Simulation summary

[HSEsol] BaGa₂Ge₂(110) surface (Cmcm), thickness t = 12.2 Å: calculated Eg = 0.00 eV
[LAK] Hf₂PdNiSi₂ (R3m): calculated Eg = 0.72 eV
[r2SCAN+SOC] PtPd₅GeSi₂(010) surface (Amm2), thickness t = 5.6 Å: calculated Eg = 0.00 eV
[r2SCAN meta-GGA] Ti₂VSn(110) surface (P4/mmm), thickness t = 11.7 Å: calculated Eg = 0.00 eV
[HISS] TiNb₂Mo₆(010) surface (P1̄), thickness t = 13.3 Å: calculated Eg = 0.00 eV
[PBEsol+DMFT] MnFe₂Pt(100) surface (I4/mmm), thickness t = 5.4 Å (remark: not the ground state): calculated Eg = 0.00 eV
[HISS] Pt₄Pd₄Bi(100) surface (I4/mmm), thickness t = 16.9 Å: calculated Eg = 0.00 eV
[DFT-LDA] hexagonal Ti₃Sn: calculated Eg = 0.00 eV
[HSE06 hybrid DFT] Al₅P₂AsSb₂ (Imm2): calculated Eg = 1.33 eV
[HSE06 hybrid DFT] La₂Pd₃Zn₆(101̄0) surface (P6̄2m), thickness t = 19.8 Å: calculated Eg = 0.00 eV
[HSE06+D3(BJ)] ZrSn₃S₈ (Cm): calculated Eg = 1.89 eV
[HSE03] LaBiO₃(101̄1) surface (R3̄), thickness t = 10.2 Å: calculated Eg = 3.55 eV